Computed values

| crystal | symmetry | case | functional | remark | result |
|---|---|---|---|---|---|
| rutile stannic oxide | P4_2/mnm | substitutional magnesium impurity at the tin site, charge -1, spin 1/2, about Cs symmetry, nucleus: O with 2 Sn at 2.01 to 2.02 Å and 1 Mg at 2.08 Å, 2.92 Å from the atom with the most spin, mean of 2 alike | r2SCAN on HSE06 geometries | - | ¹⁷O nuclear quadrupole coupling e²Qq/h 4.84 MHz; Voronoi spin population of the atom 0.051 electrons |
| m-hafnium dioxide | - | substitutional strontium impurity at the hafnium site, net spin moment: 2 μB for charge +2, 1 μB for charge +1, metastable defect configuration for charge +2 | r²SCAN | one charge would lose its carrier to a band; depends on the cell's size; such values missed their lab check | emission bandwidth at 0 K for electron capture by a center of charge +2 0.38 eV |
| Hf(OMe)4 adsorbed on TiN(111), with a full layer of O in the places of the next N | - | coverage 1.08 × 10¹⁴ cm⁻², molecular state | r2SCAN+rVV10 | an idealized termination; at best metastable, as a reacted form is lower in r2SCAN+rVV10; a bond of the surface opens | Bader charge on the adsorbate (net, positive for electron loss) 0.23 e; ΔΦ_ads -1.51 eV |
| ZrO2 with the monoclinic P21/c crystal structure | - | polar-phase (101) in-plane lattice, ε∥ = -3%, this phase in its lowest-energy epitaxial orientation | r2SCAN+rVV10 | the monoclinic phase is strongly distorted | effective coordination number around Zr 6.3; mean bond length at Zr sites 2.122 angstrom; effective coordination number around O 3.2; mean bond length at O sites 2.126 angstrom |
| antipolar orthorhombic (Pbca) Hf0.5Zr0.5O2 with Ba on 6.25% of the cation sites and compensating vacancies on 3.12% of the O sites | - | stress-free, one quasi-random Hf15Zr15Ba2O62 cell | r2SCAN+rVV10 | - | effective coordination number around Ba 7.1; mean bond length at Ba sites 2.632 angstrom; effective coordination number around Hf 6.6; mean bond length at Hf sites 2.125 angstrom; effective coordination number around Zr 6.5; mean bond length at Zr sites 2.142 angstrom |
| hydroxylated wurtzite ZnO(0001) with 5.6 bridging OH per nm², plus 7.4 HCl per nm² adsorbed on it | - | surface area of 1.08 nm² per cell | rev-vdW-DF2//r2SCAN+rVV10 | a rebuilt layer, which a real surface needn't reach; the polar slab has an unscreened field | E_vac(modified) − E_vac(unmodified), each relative to the potential deep in the slab 2.43 eV |
| NH2/H-terminated AlN(10-10), with one NH2 per surface Al and one H per surface N | - | reaction N-H* + N-AlMeCl* → (N)2AlCl* + CH4 (later ligand exchange; following N-H* + AlMe2Cl → N-AlMeCl* + CH4; the grafted Al is bonded to one N and one NH2 of the surface), A = 0.93 nm² per surface cell | r2SCAN+rVV10 | - | transition-state Bader charge of the reacting N atom -1.81 e; transition-state Bader charge of the reacting H atom 0.30 e; transition-state Bader charge of the reacting Al atom 2.51 e; transition-state Bader charge of the reacting C atom -0.50 e |
| gaseous AlH(NH2) | - | name: amidohydridoaluminium | r2SCAN-D4//ωB97X-D3(BJ) | not checked against measurements | first vertical ionization energy 7.88 eV; first adiabatic ionization energy 7.02 eV; VEA 0.48 eV; AEA 0.80 eV; VDE of the anion 1.05 eV |
| amorphous InGaZnO4 of low density (5.53 g/cm³) | - | Zn atom (bonded to 4 O; 3.77 Å from the defect) at an O vacancy (charge +2; the missing O was bonded to 3 In; nearest metals In at 2.3 Å, In at 2.4 Å, In at 3.0 Å, Ga at 3.5 Å and In at 3.6 Å) | HSE06 on r2SCAN geometries | such values missed their lab check; a learned potential made the glass; includes a lasting rearrangement of the glass; the sign means little, as η is near 1 | ⁶⁷Zn quadrupole coupling constant (C_Q) -25.4 MHz |
| rutile TiO2 with 1 Be for Ti and 2 Ta for Ti in 16 formula units | - | lowest arrangement found, stress-free, space group Cm, the ideal rutile cell's axes a ≤ b, single domain at 0 K and fixed strain | r2SCAN+rVV10 with PBEsol's Born charges and ε∞ | this method missed its lab check; the rutile cell is partly reconstructed; the rutile cell can't hold a distortion that may lower it; the cell is polar, so this may be a frozen ferroelectric's response; undoped rutile TiO2 comes out much too soft | isotropic average of the static dielectric tensor 134; static dielectric tensor component εaa 104; static κ along the b axis 117; total (ionic + electronic) dielectric constant in the c direction 182 |
| gas-phase reaction ReO3(OiPr) → ReO3H + Me2CO | - | - | transition-state theory on ωB97M-V//PBE0-D3(BJ) | not checked against measurements | common logarithm of the unimolecular rate coefficient in the high-pressure limit (s⁻¹), 200 °C -10.8; common logarithm of the unimolecular rate coefficient in the high-pressure limit (s⁻¹), 300 °C -6.6; common logarithm of the unimolecular rate coefficient in the high-pressure limit (s⁻¹), 400 °C -3.7 |
| Cl:Si(001)-2×1 | - | reaction AsH3(g) + Cl* → AsH2* + HCl(g) (exchange with a surface group; the two bonds swap partners) at a surface Si atom, in-plane supercell area of 2.36 nm² | r2SCAN+rVV10 | not checked against measurements; includes a rearrangement after desorption | ΔE_des (gaseous product) -0.17 eV |